| Crystal | Symmetry | System | Functional | Remark | Result |
|---|---|---|---|---|---|
| amorphous In-Ga oxide (In:Ga = 3:1) | - | O atom (bonded to 4 Ga at 1.91 to 2.05 Å), defect-free, quenched sample 1 | LAK on r2SCAN geometries | such values missed their lab check; a learned potential made the glass | C_Q(¹⁷O) 2.54 MHz |
| CH$_{3}$CHC on Si-terminated HfSi(210) (b < c < a setting) | - | - | rev-vdW-DF2 | - | adsorbate net charge from Bader charge analysis -1.36 e; change in work function due to adsorption of one adsorbate per 1.07 nm² -0.19 eV; ω$_{max}$ of the adsorbate (harmonic) 3009 cm⁻¹ |
| the gas-phase dissociative ionization e⁻ + SeHF → SeF⁺ + H + 2 e⁻ | - | - | CCSD(T)//ωB97X-D3(BJ) | not checked against measurements | reaction threshold energy from thermochemistry at 0 K 12.85 eV |
| O interstitial in amorphous In-Ga-O (In:Ga = 2:1) | - | site of a peroxide dumbbell at defect charge 0, one O lying 1.86 Å from Ga and 2.17 Å from In, its partner 2.22 and 2.52 Å from two In atoms, Fermi level at E$_{C}$, half of one O$_{2}$ molecule as reference | HISS | a learned potential made the glass; not checked against measurements, and a related check on crystals missed; one site in one model | energy required to form the defect in charge state 0 0.79 eV |
| hydroxylated (001) face of monoclinic-phase HfO$_{2}$ bearing 7.6 bridging OH groups per square nanometer | - | N atom (in C6H16HfN2; bonded to 2 C and Hf) of the adsorbed product of the step O-H* + O-Hf(NEtMe)3* → (O)2Hf(NEtMe)2* + HNEtMe (earlier: Hf(NEtMe)4 binds at O-H and loses NEtMe as HNEtMe), coverage 0.95 × 10¹⁴ cm⁻² | r2SCAN on r2SCAN+rVV10 geometries | the product may have lower forms | atoms-in-molecules (AIM) charge on N in the ground state -1.29 e; Bader charge on core-ionised N, counting the hole's positive charge -1.21 e; extra electrons in the adsorbate's Bader volumes with the core hole relative to the ground state (overestimate of charge transfer) 0.23 |
| gaseous NBr3 | - | name: nitrogen tribromide | B2GP-PLYP-D3(BJ)//ωB97X-D3(BJ) | - | vertical ionization energy 9.68 eV |
| hydrogenated a-SiCN containing 39 atom % H (Si$_{36}$N$_{22}$C$_{28}$H$_{54}$ supercell) | - | reaction Si-H + CH3OH → Si-OCH3 + H2 of one molecule with one Si-H bond, attack at Si bearing 2 H, 1 N and 1 C, leaving H attached to 1 Si, at one 1.5 Å bond selected for a low-energy TS | r2SCAN on r2SCAN+rVV10 geometries | not checked against measurements; the glass is a bond-switching model | energy of the pre-reaction complex relative to the gas-phase molecule and the bare glass -0.30 eV |
| pristine TiN(100) | - | (2,4-dimethylpentadienyl)(ethylcyclopentadienyl)ruthenium adsorbed on a full inhibitor layer of butylphosphonic acid (bound by BuPO3H2 → PC4H10O3* + ½ H2; 5.6 per nm²), 10 Pa gas pressure, 1.78 nm² cell | transition-state theory on r2SCAN+rVV10 | not checked against measurements; its electronic state is in doubt; with estimated vibrations | log10(equilibrium coverage) of the molecularly adsorbed species at 250 °C, as a fraction of sites and with reactions neglected -11.3 |
| reduced-density amorphous InGaZnO$_{4}$ (ρ = 5.53 g cm⁻³) | - | O atom (bonded to 2 Ga and 1 Zn at 1.85 to 1.93 Å), pristine structure from quench run 2 | r2SCAN with semicore states | such values missed their lab check; a learned potential made the glass | C_Q(¹⁷O) 5.06 MHz |
| AlN | P6$_{3}$mc | ordered alloy with B substituting for 1 of 2 Al atoms, wurtzite-type, uncharged AlBN$_{2}$ cell in space group P3m1 with full (0001) monolayers of B, [0001] tensile loading with all other stresses relaxed to zero | r2SCAN meta-GGA | - | deformation energy ΔE at 15% strain in tension 277.8 meV atom⁻¹; deformation energy ΔE at 16.2% strain in tension 313.0 meV atom⁻¹; deformation energy ΔE at 17.5% strain in tension 347.2 meV atom⁻¹ |
| CH adsorbate on Ni(111) | - | - | r2SCAN+rVV10//rev-vdW-DF2 | the same calculation in rev-vdW-DF2 missed its lab check | formation energy relative to CH$_{4}$(g) and H$_{2}$(g) 1.22 eV |
| (Zn, Ti)-codoped w-AlN with Zn on 16.7% and Ti on 16.7% of cation sites | - | (0001) film, in-plane biaxial strain +2%, a single quasi-random Al$_{32}$Zn$_{8}$Ti$_{8}$N$_{48}$ configuration | r2SCAN+rVV10 | not checked against measurements | static dielectric constant perpendicular to c at fixed strain 10.32; static dielectric constant along c at fixed strain 13.41 |
| aqueous Si(OH)2(O⁻)-OSiH3 | - | starting species, no attack yet on the dash-marked bond | B3LYP-D4/C-PCM | continuum solvation is poor at so high a charge | r(Si–O_leaving) 1.664 angstrom |
| cerium-doped HfO$_{2}$ in the polar Pca2_1 phase, Ce on 6.25% of cation sites | - | stress-free boundary conditions, one quasirandom Hf$_{30}$Ce$_{2}$O$_{64}$ simulation cell, whole-cell polarization switching that swaps polar and spacer layers | r2SCAN+rVV10 | not checked against measurements; another path to the same state is lower | polarization switching barrier 84.2 meV per formula unit |
| fifth transition state in the aqueous cleavage of the Si-N bond of SiF3-N(SiH3)2 (a cluster model of silicon nitride) by HCl | - | 3 further explicit waters, etchant at 1 mol/L, its parts already together, associative path; at this point: Si-N breaks | ωB97M-V/SMD//B3LYP-D4 | - | Si-N WBO (bond to leaving group) 0.12; charge of the central Si in Knizia's intrinsic atomic orbital scheme 1.86 e; intrinsic atomic orbital (IAO) charge of the departing nitrogen -1.15 e |
| diamond cubic Si | - | rhenium interstitial ($\mathrm{Re_{i}}$), charge -1, spin 1, about Td symmetry, nucleus: Si with 4 Si at 2.35 to 2.36 Å, 4.49 Å from the atom with the most spin, mean of 12 alike | PBEsol on HSE06 geometries | sensitive to the k-mesh; the isotropic part lacks core polarization | Si-29 contact hyperfine constant -9.88 MHz; anisotropic ²⁹Si hyperfine constant b (A∥ = a + 2b) -0.13 MHz |
| aqueous-phase Si-N cleavage by HF + AcOH in Si(NH$_{2}$)$_{2}$(OH)-NHSiH$_{3}$ (SiN cluster model) | - | associative mechanism, 3 additional explicit waters, preformed etchant complex at 1 mol/L | r2SCAN-D4/SMD//B3LYP-D4 | this method missed its lab check; probably overstates the barrier, as another protonated group would leave first; a lower path may exist; ωB97M-V's Si-N barriers are far below those from measured etch rates | free energy of activation ΔG$_{act}$ (25 °C, max. rise from reactants or any prior minimum, even off-path) 51.4 kJ mol⁻¹; log10 k (Eyring, per bond, k in s⁻¹, 25 °C, 1 M preassociated etchant) 3.8 |
| CoSi$_{2}$ | Fm$\bar{3}$m | substrate-free layer, 4.91 nm thick, parallel to the (111) plane, 48 atomic layers thick, Si surface and Co subsurface layers 0.77 Å apart on each side before relaxation, [10$\bar{1}$] transport at 300 K, resolved by projection onto atom-centered spheres | r2SCAN meta-GGA | - | fraction of the ballistic conductance carried by layer 19 from the top (Si) 0.6 %; fraction of the ballistic conductance carried by layer 20 from the top (Co) 4.6 %; fraction of the ballistic conductance carried by layer 21 from the top (Si) 0.6 %; fraction of the ballistic conductance carried by layer 22 from the top (Si) 0.6 %; fraction of the ballistic conductance carried by layer 23 from the top (Co) 4.7 %; fraction of the ballistic conductance carried by layer 24 from the top (Si) 0.6 % |
| gaseous VO(NH2)⁻ | - | quartet, anion of: amidooxovanadium | ωB97X-D3(BJ) | - | ZPVE 0.704 eV; minimum harmonic frequency ω$_{min}$ 171 cm⁻¹; highest harmonic vibrational frequency 3635 cm⁻¹ |
| GaSb-I | - | tantalum interstitial ($\mathrm{Ta_{i}}$) | DD-RSH-CAM | an unsure finite-size correction; a lower state may be missing; spin-orbit coupling matters here, and is left out; less sure for a partly filled d or f shell; this method missed its lab check | charge-state transition level (+2/+1) referenced to the VBM 0.46 eV; charge-state transition level (+2/+1) under the CBM 0.55 eV |
| gas-phase dissociation Si(vinyl)3 → Si(vinyl)2 + C2H3 | - | - | CCSD(T)//ωB97X-D3(BJ) | not checked against measurements | bond dissociation energy (BDE) at 0 K 2.94 eV |
| gas-phase reaction ReI(CO)5 → Re(CO)5 + I | - | - | a collision-limit estimate on ωB97M-V//PBE0-D3(BJ) | not checked against measurements | maximum possible log10 k∞ at 200 °C, k∞ in s⁻¹ -11.4; maximum possible log10 k∞ at 300 °C, k∞ in s⁻¹ -6.4; maximum possible log10 k∞ at 400 °C, k∞ in s⁻¹ -2.9 |
| Sr-doped polar orthorhombic HfO$_{2}$ (Pca2₁) with Sr on 3.12% of cation sites and charge-compensating vacancies on 1.56% of O sites | - | ε$_{biax}$ = +3%, (001) film, one Hf$_{31}$SrO$_{63}$ SQS, monodomain, axes: 1 long, 3 along P (P = 0 in fluorite) | r2SCAN+rVV10 | not checked against measurements | d33,f (clamped film, out-of-plane) -9.91 pm/V |
| the aqueous cleavage of the Si-Ge bond of Si(GeH3)(OH)2-GeH3 (a cluster model of SiGe) by water (helped by NH3) | - | 3 further explicit waters, etchant at 1 mol/L, associative path | ωB97M-V/C-PCM//B3LYP-D4 | this method missed its lab check; in ωB97M-V/SMD it lies below a neighboring minimum, so is no barrier from that side | Gibbs energy of activation Δ‡G for TS1 measured from the isolated reactants (formation of the Si-O bond, 25 °C) 59.2 kJ mol⁻¹; ΔG$_{TS2}$ (Si-Ge breaking + H transfer, T = 25 °C, relative to the free reactants) 47.6 kJ mol⁻¹ |